The fluorine–fluorine complex (F_i–F_i) in bixbyite In2O3 (charge -1, spin 1/2, about C1 symmetry, nucleus: In with 6 O at 2.12 to 2.26 Å, 2.26 Å from the atom with the most spin) was studied in r2SCAN on HSE06 geometries, where its quadrupole coupling eQVzz/h of ¹¹⁵In equals 112 MHz and its net spin on the atom (in its Voronoi cell) equals -0.004 electrons. Within hybrid DFT (HSE06), an iridium dopant on a gallium site (Ir_Ga) in ZnGaInO4 [P2/m] (Ga and Zn ordered in rows, charge +3, spin 1/2, about Cs symmetry, nucleus: In with 6 O at 2.15 to 2.23 Å, 4.87 Å from the atom with the most spin) is found to have a quadrupole coupling eQVzz/h of ¹¹⁵In of 187 MHz, a field-gradient asymmetry η of 0.41 and a net spin on the atom (in its Voronoi cell) of 0.000 electrons.